We ran rev-vdW-DF2 on Al(acac)(CH3) adsorbed on Al/Cu-terminated η2-CuAl(001) (axes b < c < a) (acac: acetylacetonate) and found that its longest Al-O bond length within the adsorbate is 1.88 Å and its longest C-O bond length within the adsorbate is 1.50 Å.